Computed values

| Compound | Symmetry | Functional | ε(0) |
|---|---|---|---|
| wurtz-stannite Ag2CdGeS4 | - | r2SCAN+rVV10 | 9.1 |
| Zr2Te4O11Br2 | P-1 | r2SCAN+rVV10 | 16.7 |
| BaLaGaO4 | #107 | r2SCAN | 35.8 |
| Cs2LuF5 | #119 | r2SCAN | 8.0 |
| In2(CN2)3 | C2/m | r2SCAN+rVV10 | 8.8 |
| LiGeBr3 | #62 | r2SCAN+rVV10 | 11.8 |
| KAuPo2 | P4/mbm | r2SCAN+rVV10 | 15.6 |
| Ca4MgSi2N6 | #12 | r2SCAN | 22.7 |